1. Ga<sub>2</sub>AlP<sub>2</sub>As (P3m1), ε<sub>biax</sub> = +3.6% in the (0001) plane, all other strains zero: r2SCAN+D3(BJ) calculated E<sub>g</sub> 1.30 eV
2. ordered Cs<sub>0.25</sub>Rb<sub>0.25</sub>K<sub>0.5</sub>Br (P2/m): AM05 calculated E<sub>g</sub> 4.35 eV
3. TiRhZn (P-3m1): PBEsol elastic constant C<sub>33</sub> 296.3 GPa, elastic constant C<sub>44</sub> 29.56 GPa, direction-averaged Drude plasma frequency 3.116 eV, ab-plane unscreened plasma frequency 3.284 eV, Drude plasma energy ħω_p along the c axis 2.751 eV, directionally averaged resistivity–mean free path product 18.57 10⁻¹⁶ Ω m²
4. B<sub>5</sub>N<sub>4</sub>As (Imm2): GFN1-xTB (tight binding) (remark: without LO-TO splitting) maximum zone-center phonon frequency (no LO-TO splitting) 1067 cm^-1